[RPBE] Mo3Si (Pm-3n), Cr3Si-type structure, in shear on (001) along [010], other stresses relaxed (remark: the same calculation in r2SCAN missed its lab check; in r2SCAN an instability sets in before the peak): theoretical strength in shear τth (first local maximum of the Cauchy stress) = 21.5 GPa